DFT results

formula, system, functional, remark, "log10 of the rate constant of crossing the barrier in s⁻¹ (from the adsorbed state, 25 °C)", "log10 of the rate constant of crossing the barrier in s⁻¹ (from the adsorbed state, 250 °C)", "log10 of the rate constant of crossing the barrier in s⁻¹ (from the adsorbed state, 600 °C)"
amorphous SiO2 surface with 4.1 OH nm⁻², "etch step (*O)2SiF(OH) + HF(g) + HF(g) → (*O)SiF2(OH) + *OH + HF(g) (HF breaking the Si-O back bond, with a second HF as the proton's relay), Si site with initial d(Si–F) = 1.59 Å and d(Si–O) = 1.59, 1.61, 1.63 Å, 1.45 nm² supercell", transition-state theory on ωB97M-V//r2SCAN+rVV10, "r2SCAN+rVV10 missed its lab check on barriers; one patch of a glass that a learned potential made; one site of one small amorphous model; the reference surface relaxed to a lower form; the surface is metastable, as it has a lower form", -3.4, 2.9, 6.2